{"formula": "amorphous oxide with a metal composition of In:Ga:Zn = 4:1:1", "case": "O atom (neighbours In at 2.03 Å (which has 5 O), In at 2.11 Å (5 O), In at 2.19 Å (4 O); 2.59 Å from the defect) at an O vacancy (charge +2; the missing O was bonded to 3 In; nearest metals In at 2.3 Å, In at 2.5 Å, In at 2.8 Å, In at 3.0 Å and In at 3.1 Å), 1 eV line broadening, absolute energy scale set by the measured peak of ZnO", "xc": "r2SCAN with a full core hole", "remark": "such values missed their lab check; a learned potential made the glass", "onset of the O K-edge absorption (where the cross-section reaches 0.25 Mb) [eV]": 530.86, "centroid of the O K-edge absorption (over 528 to 548 eV) [eV]": 538.23, "peak energy of the O K-edge absorption (1st of 3 peaks) [eV]": 532.5, "peak energy of the O K-edge absorption (2nd of 3 peaks) [eV]": 536.1, "peak energy of the O K-edge absorption (3rd of 3 peaks) [eV]": 545.9}
{"formula": "low-density a-InGaZnO4 model with ρ = 4.75 g·cm⁻³", "case": "O atom (neighbours Ga at 1.87 Å (which has 4 O), In at 2.11 Å (4 O), In at 2.12 Å (5 O); 3.29 Å from the defect) at an O vacancy (charge 0; the missing O was bonded to 3 In and 1 Ga; nearest metals In at 1.6 Å, In at 2.2 Å, In at 2.5 Å, Ga at 2.6 Å and Zn at 3.4 Å), 1 eV line broadening, absolute energy scale set by the measured peak of ZnO", "xc": "r2SCAN with a full core hole", "remark": "such values missed their lab check; a learned potential made the glass", "onset of the O K-edge absorption (where the cross-section reaches 0.25 Mb) [eV]": 531.47, "centroid of the O K-edge absorption (over 528 to 548 eV) [eV]": 538.75, "peak energy of the O K-edge absorption (1st of 3 peaks) [eV]": 534.0, "peak energy of the O K-edge absorption (2nd of 3 peaks) [eV]": 538.6, "peak energy of the O K-edge absorption (3rd of 3 peaks) [eV]": 540.6}
{"formula": "amorphous oxide with a metal composition of In:Ga:Zn = 2:1:3", "case": "O atom (neighbours Zn at 1.90 Å (which has 4 O), Zn at 1.92 Å (4 O), Zn at 1.99 Å (4 O), In at 2.19 Å (5 O)), no defects, quench #7, broadening = 1 eV, energy calibrated to expt. ZnO peak", "xc": "r2SCAN with half a core hole", "remark": "such values missed their lab check; a learned potential made the glass", "onset of the O K-edge absorption (where the cross-section reaches 0.25 Mb) [eV]": 532.44, "centroid of the O K-edge absorption (over 528 to 548 eV) [eV]": 539.02, "peak energy of the O K-edge absorption (the only peak) [eV]": 535.2}
{"formula": "amorphous In-Zn oxide (In:Zn = 1:5)", "case": "O atom (neighbours Zn at 1.94 Å (which has 4 O), Zn at 1.95 Å (4 O), Zn at 1.97 Å (3 O), Zn at 2.01 Å (3 O); 2.65 Å from the defect) at an O vacancy (charge 0; the missing O was bonded to 4 Zn; nearest metals Zn at 1.5 Å, Zn at 1.8 Å, Zn at 2.0 Å, Zn at 2.4 Å and Zn at 3.2 Å), 1 eV broadening, energy scale calibrated to ZnO's measured peak", "xc": "r2SCAN with a full core hole", "remark": "such values missed their lab check; a learned potential made the glass", "onset of the O K-edge absorption (where the cross-section reaches 0.25 Mb) [eV]": 532.08, "centroid of the O K-edge absorption (over 528 to 548 eV) [eV]": 538.44, "peak energy of the O K-edge absorption (the only peak) [eV]": 534.8}
{"formula": "amorphous oxide of Ga and Zn in the atomic ratio 1:5", "case": "O atom (neighbours Zn at 1.91 Å (which has 4 O), Zn at 1.99 Å (4 O), Zn at 2.02 Å (5 O), Zn at 2.03 Å (4 O); 3.3 Å from the defect) at an O vacancy (charge 0; the missing O was bonded to 2 Ga and 1 Zn; nearest metals Ga at 1.3 Å, Ga at 1.5 Å, Zn at 2.6 Å, Zn at 3.1 Å and Zn at 3.1 Å), 1 eV line broadening, absolute energy scale set by the measured peak of ZnO", "xc": "r2SCAN with a full core hole", "remark": "such values missed their lab check; a learned potential made the glass", "onset of the O K-edge absorption (where the cross-section reaches 0.25 Mb) [eV]": 532.33, "centroid of the O K-edge absorption (over 528 to 548 eV) [eV]": 538.71, "peak energy of the O K-edge absorption (1st of 2 peaks) [eV]": 535.0, "peak energy of the O K-edge absorption (2nd of 2 peaks) [eV]": 545.8}
{"formula": "amorphous oxide with a metal composition of In:Ga:Zn = 3:2:1", "case": "O atom (neighbours Ga at 1.84 Å (which has 4 O), Zn at 1.91 Å (4 O), Zn at 1.92 Å (5 O)), no defects, quench #4, broadening = 1 eV, energy calibrated to expt. ZnO peak", "xc": "r2SCAN with a full core hole", "remark": "such values missed their lab check; a learned potential made the glass", "onset of the O K-edge absorption (where the cross-section reaches 0.25 Mb) [eV]": 532.19, "centroid of the O K-edge absorption (over 528 to 548 eV) [eV]": 538.63, "peak energy of the O K-edge absorption (1st of 3 peaks) [eV]": 534.7, "peak energy of the O K-edge absorption (2nd of 3 peaks) [eV]": 537.7, "peak energy of the O K-edge absorption (3rd of 3 peaks) [eV]": 542.7}
{"formula": "amorphous oxide of In and Ga in the atomic ratio 3:1", "case": "O atom (neighbours In at 2.05 Å (which has 5 O), In at 2.06 Å (5 O), In at 2.10 Å (6 O)), no defects, quench #7, broadening = 1 eV, energy calibrated to expt. ZnO peak", "xc": "r2SCAN with half a core hole", "remark": "such values missed their lab check; a learned potential made the glass", "onset of the O K-edge absorption (where the cross-section reaches 0.25 Mb) [eV]": 531.05, "centroid of the O K-edge absorption (over 528 to 548 eV) [eV]": 538.55, "peak energy of the O K-edge absorption (1st of 3 peaks) [eV]": 533.2, "peak energy of the O K-edge absorption (2nd of 3 peaks) [eV]": 540.7, "peak energy of the O K-edge absorption (3rd of 3 peaks) [eV]": 545.1}
{"formula": "amorphous oxide of Ga and Zn in the atomic ratio 1:1", "case": "O atom (neighbours Ga at 1.77 Å (which has 4 O), Ga at 1.78 Å (4 O)), no defects, quench #8, broadening = 1 eV, energy calibrated to expt. ZnO peak", "xc": "LAK with a full core hole on r2SCAN geometries", "remark": "such values missed their lab check; a learned potential made the glass", "onset of the O K-edge absorption (where the cross-section reaches 0.25 Mb) [eV]": 531.73, "centroid of the O K-edge absorption (over 528 to 548 eV) [eV]": 538.53, "peak energy of the O K-edge absorption (1st of 4 peaks) [eV]": 534.7, "peak energy of the O K-edge absorption (2nd of 4 peaks) [eV]": 540.4, "peak energy of the O K-edge absorption (3rd of 4 peaks) [eV]": 542.7, "peak energy of the O K-edge absorption (4th of 4 peaks) [eV]": 545.5}
{"formula": "amorphous oxide with a metal composition of In:Ga:Zn = 1:4:1", "case": "O atom (neighbours Ga at 1.97 Å (which has 5 O), Ga at 1.99 Å (6 O), In at 2.16 Å (6 O), In at 2.17 Å (6 O)), no defects, quench #4, broadening = 1 eV, energy calibrated to expt. ZnO peak", "xc": "LAK with a full core hole on r2SCAN geometries", "remark": "such values missed their lab check; a learned potential made the glass", "onset of the O K-edge absorption (where the cross-section reaches 0.25 Mb) [eV]": 532.15, "centroid of the O K-edge absorption (over 528 to 548 eV) [eV]": 539.13, "peak energy of the O K-edge absorption (1st of 5 peaks) [eV]": 533.4, "peak energy of the O K-edge absorption (2nd of 5 peaks) [eV]": 535.4, "peak energy of the O K-edge absorption (3rd of 5 peaks) [eV]": 537.0, "peak energy of the O K-edge absorption (4th of 5 peaks) [eV]": 541.7}
{"formula": "amorphous oxide of In and Zn in the atomic ratio 1:3", "case": "O atom (neighbours Zn at 1.93 Å (which has 4 O), Zn at 1.98 Å (4 O), Zn at 2.03 Å (4 O), In at 2.25 Å (5 O)), no defects, quench #7, broadening = 1 eV, energy calibrated to expt. ZnO peak", "xc": "r2SCAN with half a core hole", "remark": "such values missed their lab check; a learned potential made the glass", "onset of the O K-edge absorption (where the cross-section reaches 0.25 Mb) [eV]": 531.73, "centroid of the O K-edge absorption (over 528 to 548 eV) [eV]": 538.55, "peak energy of the O K-edge absorption (1st of 4 peaks) [eV]": 534.4, "peak energy of the O K-edge absorption (2nd of 4 peaks) [eV]": 536.6, "peak energy of the O K-edge absorption (3rd of 4 peaks) [eV]": 544.1, "peak energy of the O K-edge absorption (4th of 4 peaks) [eV]": 546.8}
{"formula": "amorphous oxide with a metal composition of In:Ga:Zn = 2:1:2", "case": "O atom (of those within 4 Å) whose 1s level changes most at an O vacancy (charge 0)", "xc": "r2SCAN with a full core hole", "remark": "such values missed their lab check; a learned potential made the glass; some sites may ionize in a larger cell; some sites include a lasting rearrangement of the glass", "onset of the O K-edge absorption (where the cross-section reaches 0.25 Mb, with 1 eV broadening, calibrated to ZnO's measured peak, mean over 27 sites) [eV]": 531.86, "onset of the O K-edge absorption (where the cross-section reaches 0.25 Mb, with 1 eV broadening, calibrated to ZnO's measured peak, lowest of 27 sites) [eV]": 531.05, "onset of the O K-edge absorption (where the cross-section reaches 0.25 Mb, with 1 eV broadening, calibrated to ZnO's measured peak, highest of 27 sites) [eV]": 532.50, "scatter (1σ) of the onset of the O K-edge absorption (over 27 sites) [eV]": 0.44, "onset of the O K-edge absorption (where the cross-section reaches 0.25 Mb, with 1 eV broadening, calibrated to ZnO's measured peak, mean over the 5 sites where it's bonded to 2 In, 1 Ga and 1 Zn) [eV]": 531.74}
{"formula": "amorphous oxide with a metal composition of In:Ga:Zn = 10:1:1", "case": "O atom (neighbours In at 2.12 Å (which has 6 O), In at 2.18 Å (6 O), In at 2.20 Å (6 O), In at 2.30 Å (6 O)), no defects, quench #7, broadening = 1 eV, energy calibrated to expt. ZnO peak", "xc": "r2SCAN with half a core hole", "remark": "such values missed their lab check; a learned potential made the glass", "onset of the O K-edge absorption (where the cross-section reaches 0.25 Mb) [eV]": 531.60, "centroid of the O K-edge absorption (over 528 to 548 eV) [eV]": 538.40, "peak energy of the O K-edge absorption (1st of 2 peaks) [eV]": 533.6, "peak energy of the O K-edge absorption (2nd of 2 peaks) [eV]": 538.8}
{"formula": "amorphous oxide of In and Zn in the atomic ratio 2:1", "case": "O atom (neighbours Zn at 1.98 Å (which has 4 O), In at 2.10 Å (6 O), Zn at 2.11 Å (5 O), In at 2.15 Å (7 O)), no defects, quench #4, broadening = 1 eV, energy calibrated to expt. ZnO peak", "xc": "LAK with a full core hole on r2SCAN geometries", "remark": "such values missed their lab check; a learned potential made the glass", "onset of the O K-edge absorption (where the cross-section reaches 0.25 Mb) [eV]": 531.76, "centroid of the O K-edge absorption (over 528 to 548 eV) [eV]": 538.80, "peak energy of the O K-edge absorption (1st of 3 peaks) [eV]": 533.7, "peak energy of the O K-edge absorption (2nd of 3 peaks) [eV]": 537.8, "peak energy of the O K-edge absorption (3rd of 3 peaks) [eV]": 544.0}
{"formula": "amorphous Ga2O3", "case": "O atom (neighbours Ga at 1.86 Å (which has 5 O), Ga at 1.92 Å (6 O), Ga at 1.95 Å (5 O)), no defects, quench #7, broadening = 1 eV, energy calibrated to expt. ZnO peak", "xc": "LAK with a full core hole on r2SCAN geometries", "remark": "such values missed their lab check; a learned potential made the glass", "onset of the O K-edge absorption (where the cross-section reaches 0.25 Mb) [eV]": 532.46, "centroid of the O K-edge absorption (over 528 to 548 eV) [eV]": 539.32, "peak energy of the O K-edge absorption (1st of 3 peaks) [eV]": 534.4, "peak energy of the O K-edge absorption (2nd of 3 peaks) [eV]": 539.3, "peak energy of the O K-edge absorption (3rd of 3 peaks) [eV]": 542.8}
{"formula": "amorphous oxide with a metal composition of In:Ga:Zn = 2:3:1", "case": "O atom (neighbours Ga at 2.02 Å (which has 5 O), In at 2.11 Å (4 O), In at 2.14 Å (5 O); 2.54 Å from the defect) at an O vacancy (charge 0; the missing O was bonded to 2 In and 2 Ga; nearest metals Ga at 1.6 Å, In at 2.0 Å, In at 2.2 Å, Ga at 2.2 Å and Zn at 3.5 Å), 1 eV line broadening, absolute energy scale set by the measured peak of ZnO", "xc": "LAK with a full core hole on r2SCAN geometries", "remark": "such values missed their lab check; a learned potential made the glass", "onset of the O K-edge absorption (where the cross-section reaches 0.25 Mb) [eV]": 530.89, "centroid of the O K-edge absorption (over 528 to 548 eV) [eV]": 538.26, "peak energy of the O K-edge absorption (1st of 3 peaks) [eV]": 533.7, "peak energy of the O K-edge absorption (2nd of 3 peaks) [eV]": 539.7, "peak energy of the O K-edge absorption (3rd of 3 peaks) [eV]": 545.7}
{"formula": "amorphous oxide of In and Ga in the atomic ratio 1:5", "case": "O atom (neighbours Ga at 1.83 Å (which has 4 O), Ga at 1.95 Å (5 O), In at 2.07 Å (4 O); 2.74 Å from the defect) at an O vacancy (charge +2; the missing O was bonded to 1 In and 2 Ga; nearest metals Ga at 2.2 Å, Ga at 2.4 Å, Ga at 2.8 Å, Ga at 2.8 Å and In at 2.9 Å), 1 eV line broadening, absolute energy scale set by the measured peak of ZnO", "xc": "LAK with a full core hole on r2SCAN geometries", "remark": "such values missed their lab check; a learned potential made the glass", "onset of the O K-edge absorption (where the cross-section reaches 0.25 Mb) [eV]": 532.46, "centroid of the O K-edge absorption (over 528 to 548 eV) [eV]": 538.67, "peak energy of the O K-edge absorption (1st of 5 peaks) [eV]": 533.8, "peak energy of the O K-edge absorption (2nd of 5 peaks) [eV]": 535.8, "peak energy of the O K-edge absorption (3rd of 5 peaks) [eV]": 538.8, "peak energy of the O K-edge absorption (4th of 5 peaks) [eV]": 543.5}
{"formula": "amorphous oxide with a metal composition of In:Ga:Zn = 1:3:2", "case": "O atom (neighbours Zn at 1.91 Å (which has 4 O), Zn at 1.94 Å (4 O), Zn at 1.97 Å (4 O), Zn at 2.01 Å (5 O)), no defects, quench #5, broadening = 1 eV, energy calibrated to expt. ZnO peak", "xc": "LAK with a full core hole on r2SCAN geometries", "remark": "such values missed their lab check; a learned potential made the glass", "onset of the O K-edge absorption (where the cross-section reaches 0.25 Mb) [eV]": 531.98, "centroid of the O K-edge absorption (over 528 to 548 eV) [eV]": 538.97, "peak energy of the O K-edge absorption (1st of 4 peaks) [eV]": 534.7, "peak energy of the O K-edge absorption (2nd of 4 peaks) [eV]": 536.8, "peak energy of the O K-edge absorption (3rd of 4 peaks) [eV]": 540.3, "peak energy of the O K-edge absorption (4th of 4 peaks) [eV]": 542.2}
{"formula": "amorphous In2O3", "case": "O atom (neighbours In at 2.06 Å (which has 5 O), In at 2.12 Å (6 O), In at 2.35 Å (6 O)), no defects, quench #5, broadening = 1 eV, energy calibrated to expt. ZnO peak", "xc": "r2SCAN with a full core hole", "remark": "such values missed their lab check; a learned potential made the glass", "onset of the O K-edge absorption (where the cross-section reaches 0.25 Mb) [eV]": 530.57, "centroid of the O K-edge absorption (over 528 to 548 eV) [eV]": 538.37, "peak energy of the O K-edge absorption (1st of 3 peaks) [eV]": 532.2, "peak energy of the O K-edge absorption (2nd of 3 peaks) [eV]": 535.8, "peak energy of the O K-edge absorption (3rd of 3 peaks) [eV]": 539.0}
{"formula": "amorphous oxide with a metal composition of In:Ga:Zn = 3:1:1", "case": "O atom (neighbours Zn at 1.89 Å (which has 4 O), In at 2.03 Å (5 O), In at 2.12 Å (5 O)), no defects, quench #5, broadening = 1 eV, energy calibrated to expt. ZnO peak", "xc": "r2SCAN with half a core hole", "remark": "such values missed their lab check; a learned potential made the glass", "onset of the O K-edge absorption (where the cross-section reaches 0.25 Mb) [eV]": 531.26, "centroid of the O K-edge absorption (over 528 to 548 eV) [eV]": 538.68, "peak energy of the O K-edge absorption (1st of 4 peaks) [eV]": 532.9, "peak energy of the O K-edge absorption (2nd of 4 peaks) [eV]": 534.7, "peak energy of the O K-edge absorption (3rd of 4 peaks) [eV]": 537.5, "peak energy of the O K-edge absorption (4th of 4 peaks) [eV]": 540.9}
{"formula": "amorphous oxide of In and Zn in the atomic ratio 1:1", "case": "O atom (neighbours In at 2.04 Å (which has 5 O), In at 2.12 Å (5 O), In at 2.27 Å (6 O); 3.03 Å from the defect) at an O vacancy (charge +2; the missing O was bonded to 4 In; nearest metals In at 2.6 Å, In at 2.7 Å, In at 2.7 Å, In at 2.8 Å and Zn at 3.4 Å), 1 eV line broadening, absolute energy scale set by the measured peak of ZnO", "xc": "LAK with a full core hole on r2SCAN geometries", "remark": "such values missed their lab check; a learned potential made the glass; includes a lasting rearrangement of the glass", "onset of the O K-edge absorption (where the cross-section reaches 0.25 Mb) [eV]": 530.97, "centroid of the O K-edge absorption (over 528 to 548 eV) [eV]": 538.18, "peak energy of the O K-edge absorption (1st of 3 peaks) [eV]": 532.4, "peak energy of the O K-edge absorption (2nd of 3 peaks) [eV]": 535.5, "peak energy of the O K-edge absorption (3rd of 3 peaks) [eV]": 537.6}
{"formula": "amorphous oxide with a metal composition of In:Ga:Zn = 1:1:4", "case": "O atom (neighbours Zn at 1.94 Å (which has 4 O), Zn at 2.02 Å (4 O), Zn at 2.13 Å (3 O), In at 2.15 Å (5 O); 2.59 Å from the defect) at an O vacancy (charge 0; the missing O was bonded to 1 In and 3 Zn; nearest metals Zn at 1.5 Å, Zn at 1.6 Å, Zn at 1.6 Å, In at 2.4 Å and Zn at 3.6 Å), 1 eV line broadening, absolute energy scale set by the measured peak of ZnO", "xc": "r2SCAN with half a core hole", "remark": "such values missed their lab check; a learned potential made the glass", "onset of the O K-edge absorption (where the cross-section reaches 0.25 Mb) [eV]": 531.67, "centroid of the O K-edge absorption (over 528 to 548 eV) [eV]": 538.58, "peak energy of the O K-edge absorption (1st of 2 peaks) [eV]": 534.9, "peak energy of the O K-edge absorption (2nd of 2 peaks) [eV]": 541.9}
{"formula": "amorphous oxide of Ga and Zn in the atomic ratio 5:1", "case": "O atom (neighbours Ga at 1.83 Å (which has 4 O), Ga at 1.83 Å (4 O), Ga at 1.98 Å (5 O)), no defects, quench #7, broadening = 1 eV, energy calibrated to expt. ZnO peak", "xc": "r2SCAN with half a core hole", "remark": "such values missed their lab check; a learned potential made the glass", "onset of the O K-edge absorption (where the cross-section reaches 0.25 Mb) [eV]": 532.95, "centroid of the O K-edge absorption (over 528 to 548 eV) [eV]": 539.62, "peak energy of the O K-edge absorption (1st of 3 peaks) [eV]": 538.6, "peak energy of the O K-edge absorption (2nd of 3 peaks) [eV]": 540.8, "peak energy of the O K-edge absorption (3rd of 3 peaks) [eV]": 544.9}
{"formula": "amorphous oxide with a metal composition of In:Ga:Zn = 2:2:1", "case": "O atom (neighbours Ga at 1.82 Å (which has 4 O), Ga at 2.06 Å (5 O), Zn at 2.06 Å (4 O), In at 2.25 Å (6 O)), no defects, quench #7, broadening = 1 eV, energy calibrated to expt. ZnO peak", "xc": "r2SCAN with half a core hole", "remark": "such values missed their lab check; a learned potential made the glass", "onset of the O K-edge absorption (where the cross-section reaches 0.25 Mb) [eV]": 532.40, "centroid of the O K-edge absorption (over 528 to 548 eV) [eV]": 539.28, "peak energy of the O K-edge absorption (1st of 4 peaks) [eV]": 534.8, "peak energy of the O K-edge absorption (2nd of 4 peaks) [eV]": 539.2, "peak energy of the O K-edge absorption (3rd of 4 peaks) [eV]": 541.6, "peak energy of the O K-edge absorption (4th of 4 peaks) [eV]": 545.2}
{"formula": "amorphous oxide with a metal composition of In:Ga:Zn = 1:1:2", "case": "mean spectrum of 8 random O atoms, no defects, quench #8, broadening = 1 eV, energy calibrated to expt. ZnO peak", "xc": "r2SCAN with half a core hole", "remark": "such values missed their lab check; a learned potential made the glass", "onset of the O K-edge absorption (where the cross-section reaches 0.25 Mb) [eV]": 531.50, "centroid of the O K-edge absorption (over 528 to 548 eV) [eV]": 538.63, "peak energy of the O K-edge absorption (1st of 2 peaks) [eV]": 535.2, "peak energy of the O K-edge absorption (2nd of 2 peaks) [eV]": 537.9}
{"formula": "amorphous oxide of In and Zn in the atomic ratio 1:2", "case": "O atom (neighbours Zn at 1.95 Å (which has 4 O), In at 2.09 Å (6 O), Zn at 2.18 Å (5 O), In at 2.19 Å (5 O)), no defects, quench #4, broadening = 1 eV, energy calibrated to expt. ZnO peak", "xc": "LAK with a full core hole on r2SCAN geometries", "remark": "such values missed their lab check; a learned potential made the glass", "onset of the O K-edge absorption (where the cross-section reaches 0.25 Mb) [eV]": 531.47, "centroid of the O K-edge absorption (over 528 to 548 eV) [eV]": 538.50, "peak energy of the O K-edge absorption (1st of 2 peaks) [eV]": 533.4, "peak energy of the O K-edge absorption (2nd of 2 peaks) [eV]": 536.2}
{"formula": "amorphous Ga-Zn oxide (Ga:Zn = 2:1)", "case": "O atom (neighbours Ga at 1.86 Å (which has 4 O), Ga at 1.87 Å (4 O), Ga at 1.90 Å (5 O)), defect-free, quenched sample 6, 1 eV broadening, energy scale calibrated to ZnO's measured peak", "xc": "LAK with a full core hole on r2SCAN geometries", "remark": "such values missed their lab check; a learned potential made the glass", "onset of the O K-edge absorption (where the cross-section reaches 0.25 Mb) [eV]": 533.08, "centroid of the O K-edge absorption (over 528 to 548 eV) [eV]": 538.69, "peak energy of the O K-edge absorption (1st of 2 peaks) [eV]": 534.5, "peak energy of the O K-edge absorption (2nd of 2 peaks) [eV]": 538.0}
{"formula": "amorphous oxide of In and Ga in the atomic ratio 2:1", "case": "O atom (neighbours Ga at 1.87 Å (which has 4 O), Ga at 1.88 Å (4 O), In at 2.15 Å (5 O); 1.97 Å from the defect) at an O vacancy (charge 0; the missing O was bonded to 3 In and 1 Ga; nearest metals In at 1.7 Å, In at 2.0 Å, Ga at 2.2 Å, In at 2.7 Å and Ga at 3.3 Å), 1 eV line broadening, absolute energy scale set by the measured peak of ZnO", "xc": "LAK with a full core hole on r2SCAN geometries", "remark": "such values missed their lab check; a learned potential made the glass; includes a lasting rearrangement of the glass", "onset of the O K-edge absorption (where the cross-section reaches 0.25 Mb) [eV]": 532.43, "centroid of the O K-edge absorption (over 528 to 548 eV) [eV]": 538.76, "peak energy of the O K-edge absorption (1st of 2 peaks) [eV]": 534.5, "peak energy of the O K-edge absorption (2nd of 2 peaks) [eV]": 540.5}
{"formula": "amorphous In-Ga-Zn oxide (In:Ga:Zn = 2:1:1)", "case": "O atom (neighbours Ga at 1.83 Å (which has 4 O), Ga at 1.95 Å (5 O), In at 2.16 Å (6 O)), defect-free, quenched sample 8, 1 eV broadening, energy scale calibrated to ZnO's measured peak", "xc": "LAK with a full core hole on r2SCAN geometries", "remark": "such values missed their lab check; a learned potential made the glass", "onset of the O K-edge absorption (where the cross-section reaches 0.25 Mb) [eV]": 531.96, "centroid of the O K-edge absorption (over 528 to 548 eV) [eV]": 538.84, "peak energy of the O K-edge absorption (1st of 3 peaks) [eV]": 533.6, "peak energy of the O K-edge absorption (2nd of 3 peaks) [eV]": 539.7, "peak energy of the O K-edge absorption (3rd of 3 peaks) [eV]": 546.0}
{"formula": "amorphous oxide with a metal composition of In:Ga:Zn = 1:2:1", "case": "O atom (neighbours Ga at 1.86 Å (which has 4 O), Ga at 1.86 Å (5 O), In at 2.25 Å (6 O)), no defects, quench #7, broadening = 1 eV, energy calibrated to expt. ZnO peak", "xc": "r2SCAN with half a core hole", "remark": "such values missed their lab check; a learned potential made the glass", "onset of the O K-edge absorption (where the cross-section reaches 0.25 Mb) [eV]": 532.29, "centroid of the O K-edge absorption (over 528 to 548 eV) [eV]": 539.07, "peak energy of the O K-edge absorption (1st of 3 peaks) [eV]": 534.4, "peak energy of the O K-edge absorption (2nd of 3 peaks) [eV]": 538.5, "peak energy of the O K-edge absorption (3rd of 3 peaks) [eV]": 547.3}
{"formula": "amorphous oxide of Ga and Zn in the atomic ratio 1:2", "case": "O atom (of a hydroxyl; neighbours Zn at 1.91 Å (which has 4 O), Zn at 1.96 Å (4 O); H at 0.984 Å; 0.98 Å from the defect) at interstitial H (charge +1; as a hydroxyl; nearest metals Zn at 2.3 Å, Zn at 2.4 Å, Ga at 2.5 Å, Zn at 2.8 Å and Zn at 3.0 Å), 1 eV line broadening, absolute energy scale set by the measured peak of ZnO", "xc": "r2SCAN with half a core hole", "remark": "such values missed their lab check; a learned potential made the glass", "onset of the O K-edge absorption (where the cross-section reaches 0.25 Mb) [eV]": 533.64, "centroid of the O K-edge absorption (over 528 to 548 eV) [eV]": 540.29, "peak energy of the O K-edge absorption (1st of 2 peaks) [eV]": 537.1, "peak energy of the O K-edge absorption (2nd of 2 peaks) [eV]": 540.9}
{"formula": "amorphous oxide of In and Ga in the atomic ratio 1:1", "case": "O atom (neighbours Ga at 1.84 Å (which has 4 O), Ga at 1.87 Å (5 O), Ga at 2.01 Å (5 O)), no defects, quench #5, broadening = 1 eV, energy calibrated to expt. ZnO peak", "xc": "LAK with a full core hole on r2SCAN geometries", "remark": "such values missed their lab check; a learned potential made the glass", "onset of the O K-edge absorption (where the cross-section reaches 0.25 Mb) [eV]": 532.57, "centroid of the O K-edge absorption (over 528 to 548 eV) [eV]": 538.98, "peak energy of the O K-edge absorption (1st of 2 peaks) [eV]": 534.4, "peak energy of the O K-edge absorption (2nd of 2 peaks) [eV]": 541.8}
{"formula": "amorphous In-Ga-Zn oxide (In:Ga:Zn = 1:3:6)", "case": "O atom (neighbours Zn at 1.92 Å (which has 4 O), Zn at 2.03 Å (5 O), Zn at 2.08 Å (4 O), In at 2.24 Å (6 O)), defect-free, quenched sample 5, 1 eV broadening, energy scale calibrated to ZnO's measured peak", "xc": "r2SCAN with half a core hole", "remark": "such values missed their lab check; a learned potential made the glass", "onset of the O K-edge absorption (where the cross-section reaches 0.25 Mb) [eV]": 531.64, "centroid of the O K-edge absorption (over 528 to 548 eV) [eV]": 538.53, "peak energy of the O K-edge absorption (1st of 2 peaks) [eV]": 533.9, "peak energy of the O K-edge absorption (2nd of 2 peaks) [eV]": 537.9}